Calculated properties

* zirconium disulfide (ZrS2) (R-3m), two-dimensional (2D) nanosheet, 3L: LDA electron affinity 5.76 eV